Within HISS, the point defect Ir_Hf in monoclinic HfO2 (P21/c, #14) (net spin moment: 0 μB for charge +1, 1 μB for charge 0) (remark: the spin is unsure) is found to have a mass-weighted displacement ΔQ between the charge states (+1/0) of 4.16 amu^½ Å and a largest displacement of an atom between the charge states (+1/0) of 0.44 Å.
Within r²SCAN, the point defect Mo_Si in 4H-CSi (P63mc, #186) (Si_k site, net magnetic moment 0 μB when the charge is +2 and 1 μB when it is +1) is found to have a mass-weighted displacement ΔQ between the charge states (+2/+1) of 0.58 amu^½ Å and a largest displacement of an atom between the charge states (+2/+1) of 0.05 Å.
Within HISS, the point defect Hf_Si in β-N4Si3 (P63/m, #176) (net spin moment: 0 μB for charge 0, 1 μB for charge -1) is found to have a mass-weighted displacement ΔQ between the charge states (0/-1) of 2.44 amu^½ Å and a largest displacement of an atom between the charge states (0/-1) of 0.15 Å.
Within HSE, S on Si's site next to a vacancy of Si in diamond cubic Si (Fd-3m) (net spin 0 μB at charge 0 and 1 μB at charge -1) (remark: the spin is unsure) is found to have a mass-weighted displacement ΔQ between the charge states (0/-1) of 3.69 amu^½ Å and a largest displacement of an atom between the charge states (0/-1) of 0.38 Å.
The point defect P_Si in α-quartz O2Si (P3221, #154) (total magnetization (μB): 1 for q = 0, 0 for q = -1, metastable minimum for q = -1) was studied in HISS (remark: one charge is never the lowest (negative U)), where its mass-weighted displacement ΔQ between the charge states (0/-1) equals 2.65 amu^½ Å and its largest displacement of an atom between the charge states (0/-1) equals 0.25 Å.
Within r²SCAN, the point defect Mo_i in wurtzite GaN (P63mc, #186) (net spin moment: 3 μB for charge +3, 2 μB for charge +2) is found to have a mass-weighted displacement ΔQ between the charge states (+3/+2) of 2.45 amu^½ Å and a largest displacement of an atom between the charge states (+3/+2) of 0.23 Å.